First-principles data

With detailed balance with unit sticking on RPBE//rev-vdW-DF2, we obtain for IrF6 adsorbed on the Ir (100) facet (remark: the same calculation in rev-vdW-DF2 missed its lab check on binding energies) a log10 of the desorption rate constant in s⁻¹ at 200 °C of 5.7, a log10 of the desorption rate constant in s⁻¹ at 300 °C of 7.5 and a log10 of the desorption rate constant in s⁻¹ at 400 °C of 8.7. Calculations on SiH3N(CH3)2 on Si/Ti-terminated Ti5Si3(0001) with detailed balance with unit sticking on r2SCAN+rVV10//rev-vdW-DF2 (remark: the same calculation in rev-vdW-DF2 missed its lab check on binding energies; run without spin, with rev-vdW-DF2's change with spin added; the program warned about an electronic state) yield a log10 of the desorption rate constant in s⁻¹ at 200 °C of -14.9, a log10 of the desorption rate constant in s⁻¹ at 300 °C of -8.9 and a log10 of the desorption rate constant in s⁻¹ at 400 °C of -4.8. With detailed balance with unit sticking on r2SCAN+rVV10//rev-vdW-DF2, we obtain for Al(CH3CH(CH2)CH3)2(Me-amd) adsorbed on Al-terminated Ni2Al3(10-11) (Me-amd: N,N'-dimethylacetamidinate) (remark: the same calculation in rev-vdW-DF2 missed its lab check on binding energies) a log10 of the desorption rate constant in s⁻¹ at 200 °C of -4.1, a log10 of the desorption rate constant in s⁻¹ at 300 °C of 0.4 and a log10 of the desorption rate constant in s⁻¹ at 400 °C of 3.6. With detailed balance with unit sticking on RPBE//rev-vdW-DF2, we obtain for adsorbed SiH2F2 on the silicon-terminated (210) surface of HfSi (indexed with b < c < a) (remark: the same calculation in rev-vdW-DF2 missed its lab check on binding energies; some starts fell apart, so it may be short-lived) a log10 of the desorption rate constant in s⁻¹ at 200 °C of 10.2, a log10 of the desorption rate constant in s⁻¹ at 300 °C of 11.3 and a log10 of the desorption rate constant in s⁻¹ at 400 °C of 12.1. Calculations on RuO4 on Al/Ru-terminated RuAl(110) with detailed balance with unit sticking on r2SCAN+rVV10//rev-vdW-DF2 (remark: the same calculation in rev-vdW-DF2 missed its lab check on binding energies; the slab's lower magnetic state isn't used) yield a log10 of the desorption rate constant in s⁻¹ at 200 °C of -57.2, a log10 of the desorption rate constant in s⁻¹ at 300 °C of -44.2 and a log10 of the desorption rate constant in s⁻¹ at 400 °C of -35.1. With detailed balance with unit sticking on rev-vdW-DF2, we obtain for HCN adsorbed on Rh(100) (remark: this method missed its lab check on binding energies) a log10 of the desorption rate constant in s⁻¹ at 200 °C of -6.0, a log10 of the desorption rate constant in s⁻¹ at 300 °C of -2.0 and a log10 of the desorption rate constant in s⁻¹ at 400 °C of 0.8. With detailed balance with unit sticking on rev-vdW-DF2, we obtain for Ni(tmeda)Cl2 adsorbed on Al-terminated NiAl(100) (tmeda: tetramethylethylenediamine) (remark: this method missed its lab check on binding energies; some starts fell apart, so it may be short-lived) a log10 of the desorption rate constant in s⁻¹ at 200 °C of -37.2, a log10 of the desorption rate constant in s⁻¹ at 300 °C of -27.6 and a log10 of the desorption rate constant in s⁻¹ at 400 °C of -21.0. With detailed balance with unit sticking on optB88-vdW//rev-vdW-DF2, we obtain for Al(N(CH3)2)Cl2 adsorbed on Al/Cu-terminated θ-CuAl2(101) (remark: the same calculation in rev-vdW-DF2 missed its lab check on binding energies) a log10 of the desorption rate constant in s⁻¹ at 200 °C of -4.9, a log10 of the desorption rate constant in s⁻¹ at 300 °C of -1.0 and a log10 of the desorption rate constant in s⁻¹ at 400 °C of 1.7.